| Formula | System | Method | Remark | log10 of the forward rate constant in s⁻¹ at 250 °C |
|---|---|---|---|---|
| bare W(110) | reaction C2H5O* → C2H4O + H* at a full inhibitor layer of ethanol (bound by EtOH → C2H5O* + ½ H2; 6.7 per nm²), 1.48 nm² cell | transition-state theory on optB88-vdW//r²SCAN+rVV10 | r2SCAN+rVV10 missed its lab check on layers' densities and losses; with estimated vibrations | 6.0 |
| clean Ru(0001) surface | reaction CH3O3S* → CH3O2S* + O* at a full inhibitor layer of methanesulfonic acid (bound by MeSO3H → CH3SO3* + ½ H2; 5.7 per nm²), 1.57 nm² periodic slab model | transition-state theory on optB88-vdW//r²SCAN+rVV10 | r2SCAN+rVV10 missed its lab check on layers' densities and losses; with estimated vibrations | 1.6 |
| a-HfO2 with an OH site density of 6.7 sites/nm² | reaction C4H7O2* + H* → C3H8 + CO2* at a full inhibitor layer of butanoic acid (bound by nPrCOOH + OH* → C4H7O2* + H2O; 5.0 per nm²), 1.19 nm² periodic slab model | transition-state theory on HSE06-D3(BJ)//r²SCAN+rVV10 | r2SCAN+rVV10 missed its lab check on layers' densities and losses; one patch of a glass that a learned potential made; with estimated vibrations | -18.3 |
| a-Ta2O5 with an OH site density of 4.7 sites/nm² | reaction C5H13O2Si* + H* → C3H8 + C2H6O2Si* at a full inhibitor layer of trimethoxy(propyl)silane (bound by Si(nPr)(OMe)3 + H* → SiC5H13O2* + CH4O; 1.6 per nm²), 1.27 nm² periodic slab model | transition-state theory on HSE06-D3(BJ)//r²SCAN+rVV10 | r2SCAN+rVV10 missed its lab check on layers' densities and losses; one patch of a glass that a learned potential made; the slab has a lower form; with estimated vibrations | -4.4 |
| amorphous WO3, OH coverage 4.1 nm⁻² (native WOx model) | reaction C2H5O* → C2H4O + H* at a full inhibitor layer of ethanol (bound by EtOH + OH* → C2H5O* + H2O; 3.4 per nm²), 1.46 nm² periodic slab model | transition-state theory on HSE06-D3(BJ)//r²SCAN+rVV10 | r2SCAN+rVV10 missed its lab check on layers' densities and losses; its electronic state is in doubt; may be too low, as electrons probably enter the slab's coarsely sampled conduction band; one patch of a glass that a learned potential made; with estimated vibrations | -9.1 |
| a-SiO2 with an OH site density of 4.1 sites/nm² | reaction C4H11O2Si* + H* → C4H10 + H2O2Si* at a full inhibitor layer of butyltrihydroxysilane (bound by Si(nBu)(OH)3 + H* → SiC4H11O2* + H2O; 2.8 per nm²), 1.45 nm² periodic slab model | transition-state theory on HSE06-D3(BJ)//r²SCAN+rVV10 | r2SCAN+rVV10 missed its lab check on layers' densities and losses; a higher saddle may lie on the way; one patch of a glass that a learned potential made; the slab has a lower form; with estimated vibrations | -11.5 |
| a-Al2O3 with an OH site density of 7.2 sites/nm² | reaction C2H5S* → C2H4 + S* + H* at a full inhibitor layer of ethanethiol (bound by EtSH + OH* → C2H5S* + H2O; 4.5 per nm²), 1.11 nm² periodic slab model | transition-state theory on optB88-vdW//r²SCAN+rVV10 | r2SCAN+rVV10 missed its lab check on layers' densities and losses; one patch of a glass that a learned potential made; the slab has a lower form; with estimated vibrations | -8.2 |
| amorphous Si3N4 with 4.3 NH2 and 4.3 NH per 100 Å² of surface | reaction C2H3O2* + H* → CH4 + CO2* at a full inhibitor layer of acetic acid (bound by AcOH + NH2* → C2H3O2* + NH3; 4.3 per nm²), 1.16 nm² periodic slab model | transition-state theory on optB88-vdW//r²SCAN+rVV10 | r2SCAN+rVV10 missed its lab check on layers' densities and losses; its edge-sharing tetrahedra may be unusually reactive; one patch of a glass that a learned potential made; the slab has a lower form; with estimated vibrations | -20.6 |
| hydroxylated (-111) surface of monoclinic ZrO2, with 4.5 bridging OH groups per nm² | reaction C4H9S* → C4H8 + S* + H* at a full inhibitor layer of butanethiol (bound by BuSH + OH* → C4H9S* + H2O; 3.0 per nm²), 1.33 nm² periodic slab model | transition-state theory on optB88-vdW//r²SCAN+rVV10 | r2SCAN+rVV10 missed its lab check on layers' densities and losses; with estimated vibrations | -7.9 |
| a-InGaZnO4 with an OH site density of 6.9 sites/nm² | reaction C4H9S* → C4H8 + S* + H* at a full inhibitor layer of butanethiol (bound by BuSH + OH* → C4H9S* + H2O; 5.2 per nm²), 1.16 nm² periodic slab model | transition-state theory on rev-vdW-DF2//r²SCAN+rVV10 | r2SCAN+rVV10 missed its lab check on layers' densities and losses; one patch of a glass that a learned potential made; other bonds change too; the slab has a lower form; with estimated vibrations | -3.9 |
| clean TiN(100) surface | reaction C4H9S* → C4H9* + S* at a full inhibitor layer of butanethiol (bound by BuSH → C4H9S* + ½ H2; 5.6 per nm²), 1.78 nm² periodic slab model | transition-state theory on optB88-vdW//r²SCAN+rVV10 | r2SCAN+rVV10 missed its lab check on layers' densities and losses | -9.1 |